First-principles data

Compound & Space group & Case & Theory & Remark & Result & observed \\
\hline
Li$_{2}$Au$_{2}$TiS$_{4}$ & I$\bar{4}$2m, tetragonal & - & PET-OMAD-S+D3(BJ) (machine-learned potential) & - & stiffness matrix element C11 119.7 GPa; stiffness matrix element C12 47.16 GPa; stiffness matrix element C13 24.31 GPa; stiffness matrix element C33 33.04 GPa; stiffness matrix element C44 -60.56 GPa; highest phonon frequency at q = 0 for the cell used in the calculation 476.0 cm^-1 & - \\
Au3Si & Pmm2 & - & DFT (PBEsol) & - & formation enthalpy 0.09 eV/atom & - \\
ordered Cd$_{0.75}$Zn$_{0.25}$O & P$\bar{4}$3m, cubic & - & HSE06 hybrid DFT & without LO-TO splitting & highest-frequency Γ mode without LO–TO splitting 510 cm^-1 & - \\
PNO2F6 & Cmmm & - & HSE06+D3 & without LO-TO splitting & highest-frequency Γ mode without LO–TO splitting 2604 cm^-1 & - \\
ScCo$_{2}$Pb & Fm$\bar{3}$m, cubic & - & r2SCAN meta-GGA & - & lowest zone-centre optic mode frequency (negative when imaginary) 151.0 cm^-1 & - \\
ordered W$_{0.5}$Mo$_{0.5}$Pt & I4/mmm, tetragonal & - & r2SCAN+SOC & - & density of electronic states g(E) within roughly 0.2 eV on either side of the Fermi level 0.698 states/eV per atom; Fermi velocity averaged over the Fermi surface 3.766 10⁵ m/s & - \\
clinopyroxene MgGeO$_{3}$ & - & - & DFT-LDA & doubtful: it includes the strain energy of another functional's geometry & formation enthalpy -2.44 eV/atom & MgGeO3 (phase not stated): formation enthalpy = -1208.3 kJ/mol (298 K) \\
SrAg2GaGe & I4mm & - & r2SCAN meta-GGA & - & bulk modulus B 67 GPa & - \\
YPtAuAg & I-4m2 & - & DFT (PBEsol) & - & formation enthalpy -0.65 eV/atom & - \\
PbHg3SeTe3 & R3m & - & HSE06 hybrid DFT & doubtful: the gap is so narrow that the bands may be inverted & m$_{e}$* 0.10 m_0 & - \\
Pb$_{4}$Bi$_{2}$O & I4/mmm, tetragonal & - & MACE-MPA-0 (machine-learned potential) & - & lowest zone-centre optic mode frequency (negative when imaginary) -141.4 cm^-1 & - \\
RbAgNa$_{2}$SeS & Imm2, orthorhombic & - & r2SCAN+SOC & - & m$_{e}$* 0.19 m_0 & - \\
WMoGeSi$_{3}$ & P4/mmm, tetragonal & - & DFT (PBEsol) & - & room-temperature resistivity 15.4 uOhm cm & - \\
CdHgS2 & I-42d & +1.5% biaxial strain in the (100) plane, other dimensions held & Stillinger-Weber (force field) & - & lowest zone-centre optic mode frequency (negative when imaginary) 87.81 cm^-1 & - \\
Cd2Mn2SeTe3 & P3m1 & - & r2SCAN meta-GGA & not the ground state & theoretical E$_{g}$ 0.90 eV & - \\
CaOF & C2/m & - & DFT (PBEsol) & without LO-TO splitting & highest-frequency Γ mode without LO–TO splitting 901 cm^-1 & - \\